Formula & Space group & Functional & Remark & Result \\
\hline
Pb$_{2}$Sn$_{2}$SeTe$_{3}$ & No. 12 & PET-MAD-S 1.6 (machine-learned potential) & - & volume 32.5 Å³ per atom \\
Cd2La3YO8 & Amm2 & GGA-PBEsol & - & mean electron effective mass 0.63 electron masses \\
Ga$_{3}$Ir$_{4}$FeLa$_{2}$ & No. 115 & optB86b-vdW & not the ground state & net magnetic moment 0.33 μB per atom \\
AlPtNiRu & No. 216 & PET-OMat-S (machine-learned potential) & - & formation energy -0.21 eV per atom \\